Computed values

r2SCAN+rVV10 predicts that (1-102)-oriented α-phase Al2O3 (initially adsorbate-free) with 2 F substituted per O removed, at 6.6 O removed per nm² (1.22 nm² slab cell) (remark: a rebuilt layer, which a real surface needn't reach) has a highest occupied state of the slab's upper half relative to the vacuum level of -9.29 eV and a conduction band minimum of the slab's upper half relative to vacuum of -3.08 eV.
HSE06//r2SCAN+rVV10 gives the hydroxylated monoclinic ZrO2(001) surface bearing 7.5 bridging OH/nm², after 7.5 OH/nm² were substituted by F (1.07 nm² slab cell) a highest occupied state of the slab's upper half relative to the vacuum level of -8.76 eV and a conduction band minimum of the slab's upper half relative to vacuum of -3.21 eV.
r2SCAN+rVV10 gives HCl-modified GaN(0001) (1.0 HCl adsorbed per nm², top Ga initially 75% NH2-capped and 25% NH3-capped) (1.05 nm² slab cell) (remark: a rebuilt layer, which a real surface needn't reach; the polar slab has an unscreened field) a highest occupied state of the slab's upper half relative to the vacuum level of -5.82 eV and a conduction band minimum of the slab's upper half relative to vacuum of -2.36 eV.
HSE06//r2SCAN+rVV10 gives initially bare hexagonal La2O3(0001), after replacing 5.8 O per nm² by 2 Br each (1.20 nm² cell) (remark: a rebuilt layer, which a real surface needn't reach) a highest occupied state of the slab's upper half relative to the vacuum level of -7.80 eV and a conduction band minimum of the slab's upper half relative to vacuum of -2.57 eV.